{"compound": "BaPb4Se5 (0 1 0)", "space_group": "No. 71", "system": "9.3 Å slab", "method": "HSE06 hybrid DFT", "surface energy per unit area [J/m^2]": 0.25}
{"compound": "HfTi2SiO8", "space_group": "Cmm2", "system": "(010) surface, 9.7 Å film", "method": "r2SCAN meta-GGA", "surface energy per unit area [J/m^2]": 1.11}
{"compound": "HfZrO (11-20)", "space_group": "No. 156", "system": "4.8 Å slab", "method": "DFT (PBEsol)", "surface energy per unit area [J/m^2]": 1.98}
{"compound": "Li5ReN4", "space_group": "Pmmn", "system": "(010) surface, 10.0 Å film", "method": "DFT (PBEsol)", "surface energy per unit area [J/m^2]": 0.98}
{"compound": "ordered BaSe0.5Te0.5 (11-20)", "space_group": "No. 166", "system": "9.5 Å slab", "method": "DFT (PBEsol)", "surface energy per unit area [J/m^2]": 0.57}
{"compound": "AgBiSF2", "space_group": "Cmcm", "system": "(100) surface, 3.8 Å film", "method": "r2SCAN meta-GGA", "surface energy per unit area [J/m^2]": 0.20}
{"compound": "Mg2Pd2Ga3 (0 0 1)", "space_group": "No. 12", "system": "6.2 Å slab", "method": "r2SCAN meta-GGA", "surface energy per unit area [J/m^2]": 1.40}
{"compound": "hcp Ca (0001)", "system": "12.8 Å slab", "method": "r2SCAN meta-GGA", "surface energy per unit area [J/m^2]": 0.49}
{"compound": "La3Ag2Zn", "space_group": "P4/mmm", "system": "(110) surface, 10.6 Å film", "method": "WC", "remark": "doubtful: it includes the strain energy of another functional's geometry", "surface energy per unit area [J/m^2]": 1.04}
{"compound": "RhPt2Pd8", "space_group": "C2/m", "system": "(001) surface, 5.9 Å film", "method": "HSE06 hybrid DFT", "remark": "doubtful: it includes the strain energy of another functional's geometry", "surface energy per unit area [J/m^2]": 1.84}
{"compound": "WCo", "space_group": "R-3m", "system": "(11-20) surface, 6.7 Å film", "method": "EAM (force field)", "surface energy per unit area [J/m^2]": 2.53}
{"compound": "Ru2IrCo4", "space_group": "R3m", "system": "(11-20) surface, 3.9 Å film", "method": "r2SCAN meta-GGA", "remark": "doubtful", "surface energy per unit area [J/m^2]": 2.62}
{"compound": "PtCu2 (11-20)", "space_group": "No. 164", "system": "4.0 Å slab", "method": "MEAM (force field)", "surface energy per unit area [J/m^2]": 1.69}
{"compound": "PbSn2Te3", "space_group": "Immm", "system": "(010) surface, 12.7 Å film", "method": "SCAN", "remark": "doubtful: it includes the strain energy of another functional's geometry", "surface energy per unit area [J/m^2]": 0.18}
{"compound": "Ti2TaCo3 (1 0 1)", "space_group": "No. 123", "system": "5.5 Å slab", "method": "r2SCAN meta-GGA", "surface energy per unit area [J/m^2]": 2.63}
{"compound": "YHfN2 (11-20)", "space_group": "No. 166", "system": "6.5 Å slab", "method": "SevenNet-0 (machine-learned potential)", "surface energy per unit area [J/m^2]": 1.71}
{"compound": "Fe2Co2Al (0001)", "space_group": "No. 166", "system": "12.4 Å slab", "method": "r2SCAN meta-GGA", "remark": "doubtful: it includes the strain energy of another functional's geometry", "surface energy per unit area [J/m^2]": 2.70}
{"compound": "Co3PdNi (0 1 0)", "space_group": "No. 63", "system": "11.2 Å slab", "method": "r2SCAN meta-GGA", "surface energy per unit area [J/m^2]": 1.73}
{"compound": "L12 TiPd3 (3 1 1)", "system": "4.7 Å slab", "method": "DFT (PBEsol)", "surface energy per unit area [J/m^2]": 2.11}
{"compound": "Rb3O4F (1 0 0)", "space_group": "No. 139", "system": "10.1 Å slab", "method": "DFT (PBEsol)", "surface energy per unit area [J/m^2]": 0.29}
{"compound": "V2Mo5 (0 0 1)", "space_group": "No. 12", "system": "6.8 Å slab", "method": "DFT (PBEsol)", "surface energy per unit area [J/m^2]": 3.61}
{"compound": "Sc6GeTe5 (0 1 0)", "space_group": "No. 12", "system": "18.3 Å slab", "method": "HSE06 hybrid DFT", "remark": "doubtful: it includes the strain energy of another functional's geometry", "surface energy per unit area [J/m^2]": 0.60}
{"compound": "KNaTl2O2", "space_group": "Cm", "system": "(010) surface, 7.1 Å film", "method": "DFT-LDA", "remark": "doubtful: it includes the strain energy of another functional's geometry", "surface energy per unit area [J/m^2]": 0.33}
{"compound": "SiGe2N4 (0 1 0)", "space_group": "No. 11", "system": "6.0 Å slab", "method": "r2SCAN meta-GGA", "surface energy per unit area [J/m^2]": 2.40}
{"compound": "SrNiCuSi (11-20)", "space_group": "No. 160", "system": "8.1 Å slab", "method": "r2SCAN meta-GGA", "surface energy per unit area [J/m^2]": 1.20}
{"compound": "SrCa2N2 (11-20)", "space_group": "No. 164", "system": "5.9 Å slab", "method": "r2SCAN meta-GGA", "surface energy per unit area [J/m^2]": 1.21}
{"compound": "KSrSb (10-10)", "space_group": "No. 194", "system": "20.0 Å slab", "method": "DFT (PBEsol)", "surface energy per unit area [J/m^2]": 0.89}
{"compound": "CsCl-type DyCd (1 1 0)", "system": "7.9 Å slab", "method": "DFT (PBEsol)", "surface energy per unit area [J/m^2]": 0.81}
{"compound": "Hf2Mn3Ge (10-10)", "space_group": "No. 194", "system": "12.8 Å slab", "method": "SevenNet-0 (machine-learned potential)", "surface energy per unit area [J/m^2]": 2.06}
{"compound": "TaWMo2 (0 1 0)", "space_group": "No. 71", "system": "6.7 Å slab", "method": "r2SCAN meta-GGA", "surface energy per unit area [J/m^2]": 3.24}
{"compound": "CoPt2Ni (1 0 0)", "space_group": "No. 139", "system": "9.4 Å slab", "method": "DFT-LDA", "remark": "doubtful: it includes the strain energy of another functional's geometry", "surface energy per unit area [J/m^2]": 2.71}
{"compound": "Mg3Y3Pd2Au (10-10)", "space_group": "No. 189", "system": "12.9 Å slab", "method": "r2SCAN meta-GGA", "surface energy per unit area [J/m^2]": 1.22}